1. β-carborundum, Mn substituting for Si (MnSi), defect charge +1, spin moment 2 μB, concentration 1·10²⁰ cm⁻³, neglecting scattering by free electrons and holes: HSE06 (partly with r2SCAN force constants) + T-matrix and Boltzmann transport (remark: the same calculation in r2SCAN missed its lab check on dopants that give free carriers; leaves out scattering by the defect's spin or reorientation; from a small supercell, whose images affect the defect strongly) mean rate of pure mass-difference scattering of phonons by defects at 2 THz 0.065 ns⁻¹, mean rate of pure mass-difference scattering of phonons by defects at 3 THz 0.39 ns⁻¹, mean rate of pure mass-difference scattering of phonons by defects at 4 THz 1.6 ns⁻¹, mean rate of pure mass-difference scattering of phonons by defects at 6 THz 19 ns⁻¹, mean rate of pure mass-difference scattering of phonons by defects at 8 THz 92 ns⁻¹, mean rate of pure mass-difference scattering of phonons by defects at 12 THz 40 ns⁻¹